First-principles data

## Y₂MgRu in P4/mmm
r2SCAN results
real part of the dielectric function at 633 nm: 1.2
Im(ε) at 633 nm: 20

## MgNi₆Zn₆ in Immm
r2SCAN results
real part of the dielectric function at 633 nm: -11
Im(ε) at 633 nm: 14

## Ni2In-type MnPtGa
r2SCAN results
real part of the dielectric function at 633 nm: -2.4
Im(ε) at 633 nm: 15

## SrPd₄Bi in F-43m
r2SCAN results
real part of the dielectric function at 633 nm: -12
Im(ε) at 633 nm: 20

## CaRu₄B₄ in P4₂/nmc
r2SCAN results
real part of the dielectric function at 633 nm: -2.1
Im(ε) at 633 nm: 23

## La₃Mg₂Zn₉ in Immm
r2SCAN results
real part of the dielectric function at 633 nm: -7.7
Im(ε) at 633 nm: 23